orthorhombic HfCoSi2 (space group Cmcm), (001) slab, 7.8 Å film | GGA-PBEsol | surface energy per unit area: 1.81 J m⁻²